We ran DFT (r2SCAN) on Nd4HgS2 (Cmcm, no. 63) (remark: 4f moments left out; the magnetic order is undecided) and found that its max. atomic moment is 0.08 μ_B, its spontaneous magnetization is 0.05 T and its absolute value of the spin polarization at EF is 2 %. We ran DFT (r2SCAN) on TiNi2 (Fd-3m, no. 227) (remark: the magnetic order is undecided) and found that its max. atomic moment is 0.27 μ_B, its spontaneous magnetization is 0.04 T, its absolute value of the spin polarization at EF is 24 % and its energy change from FM to the most stable non-FM ordering is 2 meV per magnetic atom.